First-principles data

an O vacancy with added H near the interface of amorphous HfO2 on amorphous InGaZn4O7, 2.7 Å into the amorphous InGaZn4O7 from interface 1 | HSE (remark: one site in one model; includes a wider rearrangement of the stack; a lower structure may be missing; the passivant doesn't stay bonded at the defect; not checked against measurements) | binding energy (positive if bound) relative to interstitial H 5.8 Å into the amorphous InGaZn4O7, Fermi level at the VBM of amorphous InGaZn4O7: 0.31 eV | H dissociation energy to interstitial H 5.8 Å into a-InGaZn4O7, E_F at the CBM of a-InGaZn4O7: 0.31 eV